Simulation summary

formula & space group & system & method & remark & result \\
\hline
Au$_{12}$CuIn$_{3}$ & Amm2, orthorhombic & neutral In-on-Au antisite ($\mathrm{In_{Au}}$) (site 3 of 7), 32-atom simulation cell & r2SCAN+SOC & - & average DOS within approximately ±0.4 eV of the Fermi level 0.296 states/eV per atom \\
ordered TaW$_{0.5}$Mo$_{0.5}$Se$_{4}$ & P$\bar{6}$m2, hexagonal & - & r2SCAN+rVV10 & - & average DOS within approximately ±0.4 eV of the Fermi level 0.353 states/eV per atom \\
Ni3Cu3Al2 & P3m1 & - & LDA & - & average DOS within approximately ±0.4 eV of the Fermi level 0.829 states/eV per atom; near-E$_{F}$ spin polarization -28.72 %; maximum site-projected spin moment 0.529 Bohr magnetons \\
Rh$_{3}$ReAs$_{4}$ & Pm, monoclinic & - & r2SCAN & - & average DOS within approximately ±0.4 eV of the Fermi level 0.438 states/eV per atom \\
ordered Hf$_{0.75}$Ti$_{0.25}$Br$_{2.5}$I$_{0.5}$ & Cm, monoclinic & - & rVV10 & - & average DOS within approximately ±0.4 eV of the Fermi level 0.282 states/eV per atom; near-E$_{F}$ spin polarization 44.15 %; maximum site-projected spin moment 0.843 Bohr magnetons \\
B20 NiSi & P2$_{1}$3, cubic & Bi substituting for Ni ($\mathrm{Bi_{Ni}}$), on 1 of 16 sublattice sites & optB88-vdW & doubtful: the average over energy may be far from the value at the Fermi level itself, and can even change the other way & average DOS within approximately ±0.4 eV of the Fermi level 0.392 states/eV per atom \\
Pd$_{2}$SnP & Pnma, orthorhombic & - & PBEsol & - & average DOS within approximately ±0.4 eV of the Fermi level 0.304 states/eV per atom \\
Pt$_{3}$Te$_{8}$ & R$\bar{3}$, rhombohedral & neutral H at an interstitial site ($\mathrm{H_{i}}$), 33-atom simulation cell & HSE06 & - & average DOS within approximately ±0.4 eV of the Fermi level 0.335 states/eV per atom \\
Mg$_{4}$Sc$_{5}$Au & P4/mmm, tetragonal & Mn substituting for Mg ($\mathrm{Mn_{Mg}}$) (8-fold site), on 1 of 16 sublattice sites & HSE06 & - & average DOS within approximately ±0.4 eV of the Fermi level 0.597 states/eV per atom \\
Ca$_{5}$Ge$_{3}$ & I4/mcm, tetragonal & - & TM & - & average DOS within approximately ±0.4 eV of the Fermi level 0.529 states/eV per atom \\
Sn$_{4}$As$_{3}$S & Cmmm, orthorhombic & neutral As-site vacancy ($\mathrm{V_{As}}$) (site 1 of 2), 32-atom simulation cell & r2SCAN & - & average DOS within approximately ±0.4 eV of the Fermi level 0.346 states/eV per atom \\
GeSi3C3Sn & Amm2 & - & r2SCAN & - & average DOS within approximately ±0.4 eV of the Fermi level 0.079 states/eV per atom \\
PdAu$_{2}$Zn$_{2}$ & R$\bar{3}$m, rhombohedral & - & r2SCAN & - & average DOS within approximately ±0.4 eV of the Fermi level 0.232 states/eV per atom \\
PtPdAgB & R3m, rhombohedral & neutral Pd-on-Ag antisite ($\mathrm{Pd_{Ag}}$), 28-atom simulation cell & r2SCAN & - & average DOS within approximately ±0.4 eV of the Fermi level 0.262 states/eV per atom \\
FePd3 & P63/mmc & Cr substituting for Fe, 1 in 6 & HSE06 & - & average DOS within approximately ±0.4 eV of the Fermi level 0.498 states/eV per atom; near-E$_{F}$ spin polarization -32.34 %; total spin magnetic moment of the cell 26 Bohr magnetons; maximum site-projected spin moment 3.846 Bohr magnetons \\
K3ZnF6 & P-1 & - & BEEF-vdW & - & average DOS within approximately ±0.4 eV of the Fermi level 1.113 states/eV per atom \\